TaAlAs (C2)
functional: PET-OMat-S (machine-learned potential)
bulk elastic modulus: 137 GPa

GeSiO4 (No. 65), ε_[100] = -1.6%, uniaxial
functional: GLLB-SC
calculated electronic band gap: 5.46 eV